| formula | space group | case | functional | volume [Å³/atom] |
|---|---|---|---|---|
| NaBaLaBr₆ | P3 | - | r²SCAN | 30.9 |
| ordered K₀.₂₅Rb₀.₇₅SrAs | I4mm | - | GGA-PBEsol | 38.0 |
| RbTlPb2Cl6 | R3 | - | HSE | 35.0 |
| La₂LuAlO₆ | P2₁/c | - | GGA-PBEsol | 12.6 |
| Hg2Zn2Se3Te | C2 | - | PBE0 | 27.4 |
| ordered Sn₀.₆Si₀.₃Ge₀.₁ | R3m | uniaxial strain ε = +1% along [11-20] | LDA | 27.6 |
| TlGa3Al2Sb6 | P3m1 | - | SevenNet-0 (machine-learned potential) | 31.5 |
| Zn₆SSeTe₄ | P3m1 | - | Stillinger-Weber (force field) | 26.0 |